Calculated properties

According to r²SCAN+rVV10, orthorhombic Ba₂BiInSe₅ (Cmc2₁, #36) has a phononic thermal conductivity κ_ph parallel to the crystallographic a axis at 300 K from the BTE at the r2SCAN level of 2.14 W m⁻¹ K⁻¹, a κ_ph(300 K) parallel to b from the Peierls–Boltzmann equation at the r²SCAN level of 0.72 W m⁻¹ K⁻¹, a c-axis κ_lat at 300 K from first-principles Boltzmann transport (r²SCAN) of 0.86 W m⁻¹ K⁻¹, a phonon mean-free-path at a normalised accumulated thermal conductivity of 0.5 at 300 K (Peierls–Boltzmann equation, r²SCAN) of 18.7 nm, an isotopically pure average lattice thermal conductivity at 300 K (r2SCAN, BTE) of 1.25 W m⁻¹ K⁻¹ and a τ_4ph⁻¹/τ_tot⁻¹ for heat-carrying modes (r2SCAN-BTE, T = 300 K) of 8.4 %.